Formula & Symmetry & Functional & Average volume per atom [Å^3/atom] \\
\hline
BaTi2HfO6 & R32 & DFT (PBE) & 13 \\